## orthorhombic Ru1 Se2 (Pnnm)
r²SCAN results
magnetic moment: 0.00 μB per atom

## monoclinic As2Se3
r2SCAN+rVV10 results
magnetic moment: 0.00 μB per atom

## tetragonal H1 Mo9 (I-4m2)
r²SCAN results
magnetic moment: 0.00 μB per atom

## YGaAl (P-6m2)
r²SCAN results
magnetic moment: 0.00 μB per atom

## Ba2TaO3N (Pnma)
r²SCAN results
magnetic moment: 0.00 μB per atom

## Cu4NiSi2S7 (C2)
GGA-PBE results
magnetic moment: 0.00 μB per atom

## orthorhombic O6 Sc2 Sr1 Th1 (Pmc21)
r²SCAN results
magnetic moment: 0.00 μB per atom

## Au2MnGa (P4/mmm)
r²SCAN results
magnetic moment: 0.00 μB per atom

## trigonal Cl4 Mo1 (P-31m)
r2SCAN+U+rVV10 results
magnetic moment: 0.00 μB per atom

## cubic Li2 Rh1 Sb1 (F-43m)
r²SCAN results
magnetic moment: 0.00 μB per atom

## rock-salt CaTe (Fm-3m)
GGA-PBE results
magnetic moment: 0.00 μB per atom

## cubic Bi1 I1 S1 (F-43m)
r2SCAN+rVV10 results
magnetic moment: 0.00 μB per atom

## Rb2Pd3Se4 (Fmmm)
HSEsol results
magnetic moment: 0.00 μB per atom

## orthorhombic Li3 O4 V1 (Pmn21)
GGA-PBE results
magnetic moment: 0.00 μB per atom

## Gd2MgPd2 (P4/mbm)
GGA-PBE results
magnetic moment: 0.00 μB per atom

## Rb2Tl2In (Fmm2)
r2SCAN+rVV10 results
magnetic moment: 0.00 μB per atom